B2GP-PLYP-D3(BJ)//ωB97X-D3(BJ) gives e + GeCl₂(CO) → CO + GeCl₂+ + 2e (dissociative ionization, gas phase) (remark: not checked against measurements) a reaction threshold energy from thermochemistry at 0 K of 10.23 eV.

B2GP-PLYP-D3(BJ)//ωB97X-D3(BJ) predicts that the gas-phase ion-pair formation e⁻ + ZnEt(SMe) → ZnEt⁺ + SMe⁻ + e⁻ (remark: not checked against measurements) has a reaction threshold energy from thermochemistry at 0 K of 8.49 eV.

CCSD(T)//ωB97X-D3(BJ) predicts that the gas-phase DEA channel Ir(OH)₃ + e⁻ → Ir(OH)₂⁻ + OH (remark: not checked against measurements) has a reaction threshold energy from thermochemistry at 0 K of 1.25 eV.

ωB97M-V//ωB97X-D3(BJ) gives the gas-phase dissociative ionization e⁻ + AlMe2(OH2) → AlMe2 + H2O⁺ + 2 e⁻ (remark: not checked against measurements) a reaction threshold energy from thermochemistry at 0 K of 12.97 eV.

r2SCAN-D4//ωB97X-D3(BJ) predicts that the gas-phase dissociative electron attachment e⁻ + RhMeCl → RhMe⁻ + Cl (remark: not checked against measurements) has a reaction threshold energy from thermochemistry at 0 K of 2.53 eV.

B2GP-PLYP-D3(BJ)//ωB97X-D3(BJ) predicts that the gas-phase ion-pair formation e⁻ + GeMeBr2 → GeMeBr⁺ + Br⁻ + e⁻ (remark: not checked against measurements) has a reaction threshold energy from thermochemistry at 0 K of 7.45 eV.

r2SCAN-D4//ωB97X-D3(BJ) gives the electron-induced loss of a singly charged chlorine cation from gas-phase MoO₂Cl(NH₂) leaving neutral MoO₂(NH₂) and 2 free electrons (remark: not checked against measurements) a reaction threshold energy from thermochemistry at 0 K of 17.46 eV.

CCSD(T)//ωB97X-D3(BJ) gives the electron-induced loss of a singly charged hydrogen cation from gas-phase Mo(O)H₂ leaving neutral Mo(O)H and 2 free electrons (remark: not checked against measurements; some of this molecule's thresholds have a large triples correction) a reaction threshold energy from thermochemistry at 0 K of 16.57 eV.

CCSD(T)//ωB97X-D3(BJ) gives the gas-phase dissociative ionization e⁻ + PhCN → C7H4N (SMILES N#Cc1[c]cccc1) + H⁺ + 2 e⁻ (parent molecule: benzonitrile) a reaction threshold energy from thermochemistry at 0 K of 18.47 eV.

ωB97M-V//ωB97X-D3(BJ) predicts that the gas-phase dissociative ionization e⁻ + GaMeI → GaI⁺ + CH3 + 2 e⁻ (remark: not checked against measurements) has a reaction threshold energy from thermochemistry at 0 K of 9.99 eV.

PBE0-D3(BJ)//ωB97X-D3(BJ) predicts that the gas-phase dissociative ionization e⁻ + BHMe2 → BHMe + CH3⁺ + 2 e⁻ (remark: not checked against measurements) has a reaction threshold energy from thermochemistry at 0 K of 14.35 eV.

B2GP-PLYP-D3(BJ)//ωB97X-D3(BJ) gives dissociative attachment (e + ZnO → Zn + O⁻, gas phase) (remark: not checked against measurements; the neutral has a lower form) a reaction threshold energy from thermochemistry at 0 K of -0.32 eV.

r2SCAN-D4//ωB97X-D3(BJ) gives the gas-phase dissociative ionization e⁻ + InMe2(iPr) → InMe(iPr) + CH3⁺ + 2 e⁻ (remark: not checked against measurements) a reaction threshold energy from thermochemistry at 0 K of 12.50 eV.

B2GP-PLYP-D3(BJ)//ωB97X-D3(BJ) predicts that the gas-phase DEA channel SnF₃(NH₂) + e⁻ → SnF₃⁻ + NH₂ (remark: not checked against measurements) has a reaction threshold energy from thermochemistry at 0 K of -1.10 eV.

r2SCAN-D4//ωB97X-D3(BJ) predicts that the gas-phase dissociative ionization e⁻ + SiMe3(NHMe) → SiMe2(NHMe) + CH3⁺ + 2 e⁻ (remark: not checked against measurements) has a reaction threshold energy from thermochemistry at 0 K of 13.70 eV.

ωB97M-V//ωB97X-D3(BJ) gives the gas-phase dissociative electron attachment e⁻ + GaH(OEt) → GaH + OEt⁻ (remark: not checked against measurements) a reaction threshold energy from thermochemistry at 0 K of 0.64 eV.

PBE0-D3(BJ)//ωB97X-D3(BJ) predicts that the gas-phase dissociative electron attachment e⁻ + Mo(tBu)F5 → MoF5⁻ + tBu (remark: not checked against measurements) has a reaction threshold energy from thermochemistry at 0 K of -2.32 eV.

r2SCAN-D4//ωB97X-D3(BJ) gives the gas-phase dissociative ionization e⁻ + PCl2(NHtBu) → PCl2 + NHtBu⁺ (rearranged) + 2 e⁻ (remark: not checked against measurements) a reaction threshold energy from thermochemistry at 0 K of 8.06 eV.

CCSD(T)//ωB97X-D3(BJ) gives the gas-phase ion-pair formation e⁻ + HfF3(NH3) → HfF2(NH3)⁺ + F⁻ + e⁻ (remark: not checked against measurements) a reaction threshold energy from thermochemistry at 0 K of 9.36 eV.

r2SCAN-D4//ωB97X-D3(BJ) predicts that the gas-phase dissociative electron attachment e⁻ + OtBu → Me2CO + CH3⁻ (parent molecule: tert-butoxyl radical) (remark: not checked against measurements) has a reaction threshold energy from thermochemistry at 0 K of 0.19 eV.

r2SCAN-D4//ωB97X-D3(BJ) gives the gas-phase dissociative ionization e⁻ + AlH(OEt) → AlH + OEt⁺ (rearranged) + 2 e⁻ (remark: not checked against measurements) a reaction threshold energy from thermochemistry at 0 K of 9.98 eV.

CCSD(T)//ωB97X-D3(BJ) predicts that the gas-phase dissociative ionization e⁻ + ZrMeF3 → ZrMeF2⁺ + F + 2 e⁻ (remark: not checked against measurements) has a reaction threshold energy from thermochemistry at 0 K of 14.21 eV.

r2SCAN-D4//ωB97X-D3(BJ) predicts that electron-impact dissociative attachment of TaCl₂Br gas forming TaCl₂ and Br⁻ (remark: not checked against measurements; a ground state's spin is unsure) has a reaction threshold energy from thermochemistry at 0 K of 0.83 eV.

r2SCAN-D4//ωB97X-D3(BJ) gives the gas-phase dissociative ionization e⁻ + 4-MeC6H4NH2 → C6H6N (SMILES Nc1cc[c]cc1) + CH3⁺ + 2 e⁻ (parent molecule: 4-methylaniline) a reaction threshold energy from thermochemistry at 0 K of 14.21 eV.